Calculated properties

Calculations on an O atom (bonded to 3 Ga; 2.74 Å from the defect) at an O vacancy holding one H (charge +1; as H on metal; the missing O was bonded to 1 In and 3 Ga; nearest metals Ga at 1.9 Å, Ga at 1.9 Å, Ga at 2.4 Å, In at 2.7 Å and Ga at 3.2 Å) in amorphous In-Ga oxide (In:Ga = 1:2) with LAK on r2SCAN geometries (remark: such values missed their lab check; a learned potential made the glass) yield an oxygen-17 quadrupolar coupling C_Q of 5.53 MHz.

Calculations on the aqueous cleavage of the Si-N bond of Si(NHSiH$_{3}$)$_{2}$(NH$_{2}$)-NHSiH$_{3}$ (a cluster model of silicon nitride) by the HO$_{2}$⁻ anion with its O-O bond intact (with 3 extra explicit water molecules and 1 M etchant, via an associative route) with LC-ωPBE-D3(BJ)/SMD//B3LYP-D4 (remark: this method missed its lab check) yield a ΔG$_{PC}$ relative to isolated reactants (T = 25 °C) of -23.0 kJ mol⁻¹.